According to r²SCAN ΔSCF, the C_O-Liᵢ associate in baddeleyite-type hafnium oxide (charge -1, on the O site with 4 Hf at 2.14 to 2.25 Å, atom: Li with 4 O at 1.84 to 2.13 Å, 1 C at 2.13 Å and 3 Hf at 2.40 to 2.83 Å, part of the defect) (remark: such values missed their lab check, which had only other elements) has a Li 1s binding energy minus that of lithium substituting for hafnium in charge state -3 of -0.04 eV, an initial-state component of the Li 1s XPS chemical shift, referenced to lithium substituting for hafnium in the -3 charge state of 0.96 eV and a final-state contribution to the Li 1s core-level shift relative to Li on the Hf site in charge state -3 of -1.00 eV.